DFT results

PET-OMat-S (machine-learned potential) run on Ga5AlP4As2 in P3m1, no. 156 finished: single-crystal elastic constant C44 = 34.72 GPa
MACE-MPA-0 (machine-learned potential) run on Zn2SeTe in R3m, no. 160 finished: single-crystal elastic constant C44 = 19.53 GPa, νH = 0.303, isotropic aggregate VP = 3.858 km/s, vt (polycrystal) = 2.051 km/s, Debye characteristic temperature from elastic data = 228.3 K
SevenNet-l3i5 (machine-learned potential) run on Nb5Al2C3 in R-3m finished: single-crystal elastic constant C44 = 80.88 GPa, νH = 0.313, isotropic aggregate VP = 6.667 km/s, vt (polycrystal) = 3.481 km/s, Debye characteristic temperature from elastic data = 479.5 K
MACE-MPA-0 (machine-learned potential) run on LiAlC2O6 in R-3, no. 148 finished: single-crystal elastic constant C44 = 16.45 GPa, νH = 0.243
MS2 run on Au in Fm-3m, no. 225 finished: single-crystal elastic constant C44 = 36.86 GPa, νH = 0.435, isotropic aggregate VP = 3.316 km/s, vt (polycrystal) = 1.127 km/s, Debye characteristic temperature from elastic data = 148.7 K [lab value: C44 42 GPa (fcc, 298 K), Poisson's ratio 0.42 (fcc), longitudinal speed of sound 3200 m/s, or 3.2 km/s (typical value), transverse speed of sound 1200 m/s, or 1.2 km/s (293 K, hard drawn), Debye temperature 165 K (low-temperature value)]
MACE-MPA-0 (machine-learned potential) run on Mn2CoNiSb2 in R3m finished: single-crystal elastic constant C44 = 58.82 GPa, νH = 0.262, isotropic aggregate VP = 5.004 km/s, vt (polycrystal) = 2.841 km/s, Debye characteristic temperature from elastic data = 365.5 K
PET-OMat-S (machine-learned potential) run on PtNiGe in I-4m2 finished: single-crystal elastic constant C44 = 42.57 GPa, νH = 0.403
SevenNet-l3i5 (machine-learned potential) run on SrMg2Bi2 in P-3m1, no. 164 finished: single-crystal elastic constant C44 = 13.65 GPa, νH = 0.341, isotropic aggregate VP = 2.925 km/s, vt (polycrystal) = 1.436 km/s, Debye characteristic temperature from elastic data = 149.8 K
PET-OMat-S (machine-learned potential) run on In2PAs in P-4m2, no. 115 finished: single-crystal elastic constant C44 = 37.64 GPa, νH = 0.270, Vickers hardness HV from an empirical formula = 4.317 GPa, isotropic aggregate VP = 4.274 km/s, vt (polycrystal) = 2.398 km/s, Debye characteristic temperature from elastic data = 261.6 K
PBEsol run on AuAgCd2 in Fm-3m finished: single-crystal elastic constant C44 = 56.80 GPa, νH = 0.421
MACE-MPA-0 (machine-learned potential) run on Zr4AlC3 in P6_3/mmc, no. 194 finished: single-crystal elastic constant C44 = 125.4 GPa, νH = 0.227, isotropic aggregate VP = 7.820 km/s, vt (polycrystal) = 4.646 km/s, Debye characteristic temperature from elastic data = 617.5 K
PBEsol run on B2 MgAg finished: single-crystal elastic constant C44 = 56.05 GPa, νH = 0.309, isotropic aggregate VP = 4.316 km/s, vt (polycrystal) = 2.269 km/s, Debye characteristic temperature from elastic data = 290.0 K [lab value: C44 47.55 GPa (beta', single crystal, 300 K)]
PET-MAD-S 1.6 (machine-learned potential) run on In3Al2P5 in R3m, no. 160 finished: single-crystal elastic constant C44 = 31.88 GPa, νH = 0.282, Vickers hardness HV from an empirical formula = 5.373 GPa, isotropic aggregate VP = 5.485 km/s, vt (polycrystal) = 3.021 km/s, Debye characteristic temperature from elastic data = 349.6 K
SevenNet-0 (machine-learned potential) run on Zn2GaAl3O8 in R-3m, no. 166 finished: single-crystal elastic constant C44 = 70.27 GPa
MACE-MPA-0 (machine-learned potential) run on Mg2SnGeO6 in R3, no. 146 finished: single-crystal elastic constant C44 = 82.92 GPa, νH = 0.271, isotropic aggregate VP = 7.246 km/s, vt (polycrystal) = 4.060 km/s, Debye characteristic temperature from elastic data = 608.4 K
MACE-MPA-0 (machine-learned potential) run on NbTa2O6 in P-3m1, no. 164 (remark: doubtful: it relaxed to a cell whose proportions differ from the given one's by over 8%) finished: single-crystal elastic constant C44 = 107.0 GPa
LDA run on NiSi2 in Fm-3m, no. 225 finished: single-crystal elastic constant C44 = 78.88 GPa
MACE-MPA-0+D3(BJ) (machine-learned potential) run on Hf2ZrSSe5 in P3m1, no. 156 finished: single-crystal elastic constant C44 = 10.55 GPa
MACE-MPA-0 (machine-learned potential) run on ScYN2 in P4/mmm, no. 123, using the ScInN2 cell parameters finished: single-crystal elastic constant C44 = 147.9 GPa, νH = 0.217, isotropic aggregate VP = 9.052 km/s, vt (polycrystal) = 5.444 km/s, Debye characteristic temperature from elastic data = 777.6 K
PET-OMat-S (machine-learned potential) run on Ba2HgZnO4 in P4/mmm, no. 123 finished: single-crystal elastic constant C44 = 10.57 GPa
PET-OMat-S (machine-learned potential) run on Sr2AgAuSb2 in P-6m2, no. 187 finished: single-crystal elastic constant C44 = 19.86 GPa
PET-OMAD-S (machine-learned potential) run on PbSi3Ge4 in P3m1, no. 156 finished: single-crystal elastic constant C44 = 26.85 GPa
PBEsol run on In3PAsSb in P3m1, no. 156 (remark: doubtful) finished: single-crystal elastic constant C44 = 21.68 GPa, νH = 0.322, Vickers hardness HV from an empirical formula = 3.218 GPa, isotropic aggregate VP = 3.872 km/s, vt (polycrystal) = 1.986 km/s, Debye characteristic temperature from elastic data = 214.8 K
r²SCAN run on Cu in Fm-3m finished: single-crystal elastic constant C44 = 91.97 GPa, νH = 0.343, isotropic aggregate VP = 5.107 km/s, vt (polycrystal) = 2.497 km/s, Debye characteristic temperature from elastic data = 370.3 K [lab value: C44 75.4 GPa (fcc), Poisson's ratio 0.34 (fcc, 293 K), longitudinal speed of sound 5.01 km/s (298 K), transverse speed of sound 2270 m/s (298 K, rolled), Debye temperature 310 K (fcc, 298 K)]